Calculated properties

According to DFT (r2SCAN), Ta3RhAl2C (Fd-3m) (remark: metallic, and in good metals electrons carry most of the heat) has a bulk over shear modulus of 1.47, a longitudinal sound speed of 6.14 km/s, a transverse sound speed of 3.66 km/s, a mean sound speed of 4.05 km/s, a Debye temperature of 498 K and a minimum lattice thermal conductivity of 1.3 W/(m K).